According to r2SCAN meta-GGA, HfPt2S2Se4 (P3m1) has a computed E_gap of 0.5 eV.

According to HSE12, CsRb3Gd4O8 (R-3m) has an elastic Debye temperature θD of 333.9 K.

At the DFT (PBEsol) level, monoclinic In2ZnTe2 (P21/m, no. 11) shows a mass per unit volume of 6.561 g/cm³, a nearest-neighbor distance averaged over all atoms of 2.788 angstrom, a unit cell dimension a of 6.453 angstrom, a lattice parameter b of 4.210 angstrom, a c-axis lattice parameter of 10.35 angstrom and a β (conventional cell) of 97.81 deg.

According to r2SCANh, orthorhombic C3Si (Pmma, no. 51) has a computed lowest direct bandgap of 1.651 eV.

At the r2SCAN meta-GGA level, cubic ZrO2 (Fm-3m) shows a computed E_gap of 3.9 eV. Experimentally, ZrO2 (Fm-3m) has a band gap of 5.7 eV (cubic).

According to HSE06+D3, orthorhombic InAlS2Se (Cmc21, no. 36) (+1.5% biaxial strain in the (010) plane) has a computed lowest direct bandgap of 2.645 eV, an E_strain of 4.018 meV/atom and a direction-averaged in-plane stress σip (positive for tension) of 1.863 GPa.

At the HSE06 hybrid DFT level, PtCu3 (Pm-3m) (+1% biaxial strain in the (110) plane) shows an average volume per atom of 13 Å3/atom.

At the DFT (PBEsol) level, cubic CrFe3 (Pm-3m, no. 221) (remark: doubtful) shows a mass per unit volume of 8.771 g/cm³, a nearest-neighbor distance averaged over all atoms of 2.449 angstrom, a unit cell dimension a of 3.464 angstrom and a mean Fe-site bond distance (CN = 12) of 2.449 angstrom.